First-principles data

r²SCAN gives the silver–vacancy complex (Ag<sub>Zn</sub>–V<sub>Zn</sub>) in B4 ZnO (charge -1, atom: Ag with 4 O at 1.93 to 2.37 Å, part of the defect) a Bader charge of Ag (ground state) of 1.02 e.

r²SCAN gives vacancy-assisted silver migration in Mo<sub>3</sub>Si (space group #223) (substitutional on the Mo site, paired with V_Mo) a Bader charge of Ag (in the lowest state) of -0.23 e, a magnetic moment of Ag (in the lowest state) of 0 μB, a relaxation volume (in the lowest state) of -3.9 Å³, a shortest Ag-Si distance (in the lowest state) of 2.58 Å and a shortest Ag-Mo distance (in the lowest state) of 2.87 Å.

r²SCAN gives a silver substitutional on silicon (Ag<sub>Si</sub>) in NbSi<sub>2</sub> (space group #180) a Bader charge of Ag of -0.50 e, a magnetic moment of Ag of 0 μB, a relaxation volume of 7.0 Å³, a shortest Ag-Si distance of 2.59 Å and a shortest Ag-Nb distance of 2.72 Å.